α-cristobalite SiO2(101) with 4.9 single silanols per nm², band of the symmetric Hf-Cl stretch of Cl bonded to Hf (mixed with the skeletal bend at Hf bonded to three Cl and three O; one mode per cell) at the reacting site after the step Ta-O-H* + HfCl4 → Ta-O-HfCl3* + HCl (earlier: TaCl5 binds at O-H and loses Cl as HCl, then H2O replaces the grafted group's Cl with OH, releasing HCl (four times)), 1.6 nm² cell; r2SCAN+rVV10 (remark: the product may have lower forms); average length of the stretching bonds: 2.390 angstrom; Cartesian interatomic force constant along the bond: 9.8 eV/Å²
amorphous InGaZnO4 with 6.9 OH per nm², band of the symmetric C-H stretch of CH3 bonded to Al (one mode per cell) at the reacting site before the step O-AlMe(OiPr)* + H2O → O-Al(OH)(OiPr)* + CH4 (earlier: AlMe2(OiPr) monomer binds at O-H and loses Me as CH4), 1.2 nm² cell; rev-vdW-DF2 (remark: one small patch, and a learned potential made the glass); average length of the stretching bonds: 1.103 angstrom